[HISS] hexagonal La2O3 (space group P-3m1), C on O's site, net spin 1 μB at charge -1 and 0 μB at charge -2 (remark: such values missed their lab check): Franck–Condon relaxation energy in charge state -1 after a vertical transition from charge state -2 = 0.76 eV, SHR in charge state -1, from the geometry of charge state -2 = 21, effective vibrational quantum ħΩ at charge -1 along the generalized coordinate Q between charge states -1 and -2 = 28 meV, Franck–Condon relaxation energy in charge state -2 after a vertical transition from charge state -1 = 0.76 eV, SHR in charge state -2, from the geometry of charge state -1 = 21, effective vibrational quantum ħΩ at charge -2 along the generalized coordinate Q between charge states -1 and -2 = 28 meV
[HISS] 4H-SiC (space group P63mc), C vacancy paired with Ge incorporated on the Si sublattice, on the hexagonal site of Si and the quasi-cubic site of C, net spin 1 μB at charge -1 and 0 μB at charge -2 (remark: such values missed their lab check): Franck–Condon relaxation energy in charge state -1 after a vertical transition from charge state -2 = 0.70 eV, SHR in charge state -1, from the geometry of charge state -2 = 25, effective vibrational quantum ħΩ at charge -1 along the generalized coordinate Q between charge states -1 and -2 = 26 meV, Franck–Condon relaxation energy in charge state -2 after a vertical transition from charge state -1 = 0.80 eV, SHR in charge state -2, from the geometry of charge state -1 = 21, effective vibrational quantum ħΩ at charge -2 along the generalized coordinate Q between charge states -1 and -2 = 35 meV
[DD-r2SCAN] Ge, substitutional C impurity paired with a substitutional As impurity, net spin 1 μB at charge 0 and 0 μB at charge -1 (remark: the pair isn't bound at some charges; such values missed their lab check): Franck–Condon relaxation energy in charge state 0 after a vertical transition from charge state -1 = 0.13 eV, SHR in charge state 0, from the geometry of charge state -1 = 5.6, effective vibrational quantum ħΩ at charge 0 along the generalized coordinate Q between charge states 0 and -1 = 23 meV, Franck–Condon relaxation energy in charge state -1 after a vertical transition from charge state 0 = 0.11 eV, SHR in charge state -1, from the geometry of charge state 0 = 4.9, effective vibrational quantum ħΩ at charge -1 along the generalized coordinate Q between charge states 0 and -1 = 22 meV
[DFT-r2SCAN] Si, Si self-interstitial paired with a substitutional Bi impurity, net spin 1 μB at charge +2 and 0 μB at charge +1, in a metastable form at charge +2 (remark: one charge is never the lowest (negative U); the pair isn't bound at some charges; from an extrapolated curve; such values missed their lab check): Franck–Condon relaxation energy in charge state +1 after a vertical transition from charge state +2 = 0.40 eV